* CN$_{2}$OTe$_{2}$ (space group P2$_{1}$2$_{1}$2$_{1}$): PBEsol+D3(BJ) calculated band gap 0.43 eV
* Cd$_{5}$HgS$_{5}$Te (space group P3m1), at 4 GPa: PBE0 (remark: doubtful: the result may owe much to the strain of another method's geometry) calculated band gap 1.11 eV
* Pb$_{2}$BiInS$_{5}$ (space group Cmc2$_{1}$): GAM calculated band gap 1.69 eV
* SrPbSnO$_{4}$ (space group Cmcm): evGW0@PBEsol calculated band gap 3.81 eV
* TaPtS$_{2}$Se$_{2}$ (space group P2/m), at 2 GPa: r2SCAN+rVV10 calculated band gap 0.00 eV
* C$_{22}$H$_{18}$O$_{2}$ (space group P-1), at 0.5 GPa: SG4 calculated band gap 1.96 eV
* Co$_{5}$GaC$_{2}$ (space group Immm): PBEsol+DMFT calculated band gap 0.00 eV
* YWN$_{3}$ (space group C2/c): DFT-HSE06 calculated band gap 3.35 eV